PBE+U gives GeCr3MnO7 (space group P63, hexagonal) a largest on-site spin moment of 4.450 Bohr magnetons.

PET-OMat-S (machine-learned potential) gives CoPdNi2Ge4 (space group Pm, monoclinic) a ΔHf of -0.30 eV atom⁻¹.